Calculated properties

crystal & system & theory & remark & core-level N 1s binding-energy shift (relative to N bonded to 2 C and Ta in gaseous Ta(NMe2)5, a mean over 5 such atoms, after adding the adsorbate-free surface's work function) [eV] \\
\hline
bare NiSi(010), in the setting Pnma, whose b is the shortest axis & N atom (bonded to 2 C and Ta; N-C 1.45 to 1.46 Å, N-Ta 2.05 Å) of intact adsorbed Ta(NMe2)5, coverage 0.44 per nm² & PBEsol ΔSCF on r2SCAN+rVV10 geometries & not checked against measurements; the thin slab distorts; the surface is metastable, as it has a lower form; at best metastable, as a reacted form is lower; a charge-transfer final state, so the main line may lie higher & 0.63 \\